Calculated properties

We ran DD-PBE0 on HSE06 geometries on Pt on Ga's site in wurtzite GaN (P63mc) (charge +2, spin 1/2, about Cs symmetry, nucleus: Pt with 4 N at 1.96 to 1.98 Å, part of the defect and with the most spin) (remark: transition-metal guests' couplings missed their lab check; the orbital term is left out, and may be large) and found that its b(¹⁹⁵Pt) (A_∥ = a_iso + 2b) is 265 MHz.
When the point defect Pt_Si in 4H-SiC (P6₃mc, No. 186) (4H polytype, charge 0, spin 1, on the hexagonal site of Si, about Cs symmetry, nucleus: Pt with 4 C at 2.03 to 2.09 Å, part of the defect and with the most spin) is calculated with r²SCAN on HSE06 geometries (remark: transition-metal guests' couplings missed their lab check; the ground state is unsure; the orbital term is left out, and may be large; in a test radical the isotropic part was over 25% off the all-electron value), the b(¹⁹⁵Pt) (A_∥ = a_iso + 2b) is -138 MHz.